First-principles data

* NiTeMoO6 [P21212]: r2SCAN+rVV10 (remark: not the ground state) magnetic moment per atom 0.22 μB/atom
* CrScO4 [I41/amd], ferromagnetic: SCAN magnetic moment per atom 0.17 μB/atom